When ZnSc2B6 [Pmma, No. 51] is calculated with r²SCAN, the crystal density is 4.21 g/cm³, the decomposition energy (negative if stable) is 56 meV atom⁻¹, the cohesive energy per atom is 5.74 eV/atom and the total DOS at the Fermi energy is 0.19 per eV per atom. When Sc3Si2Se [Pmmn, No. 59] is calculated with r²SCAN, the crystal density is 3.97 g/cm³, the decomposition energy (negative if stable) is 5 meV atom⁻¹, the cohesive energy per atom is 5.19 eV/atom and the total DOS at the Fermi energy is 0.50 per eV per atom. When MoLiF4 [P2_1/c, No. 14] is calculated with r2SCAN+U+rVV10, the crystal density is 4.21 g/cm³ and the decomposition energy (negative if stable) is 14 meV atom⁻¹. We ran r²SCAN on MgRb2I4 [P2_1/m, No. 11] and found that its crystal density is 3.57 g/cm³, its decomposition energy (negative if stable) is -8 meV atom⁻¹ and its cohesive energy per atom is 2.69 eV/atom.